ωB97M-V/SMD//B3LYP-D4 gives the intermediate in the aqueous cleavage of the Ge-O bond of Ge(OH)3-OH by F⁻ (3 further explicit waters, etchant at 1 mol/L, associative path; at this point: adduct) a WBI(Ge–O_leaving) of 0.69, an IAO charge on the central Ge atom of 1.75 e, an IAO partial charge of the leaving oxygen atom of -0.86 e and a Wiberg bond index of the newly formed Ge–F bond of 0.45.

ωB97M-V/SMD//B3LYP-D4 gives the intermediate in the aqueous cleavage of the Ge-O bond of GeH(GeH3)2-OH (a cluster model of germanium) by F⁻ (3 further explicit waters, etchant at 1 mol/L, associative path; at this point: adduct) a WBI(Ge–O_leaving) of 0.58, an IAO charge on the central Ge atom of 0.58 e, an IAO partial charge of the leaving oxygen atom of -0.90 e and a Wiberg bond index of the newly formed Ge–F bond of 0.18.